At the DFT (PBEsol) level, trigonal C1 N4 Nb4 W1 (P3m1, trigonal) shows a density of states within about 0.2 eV of the Fermi level of 0.216 states/eV per atom.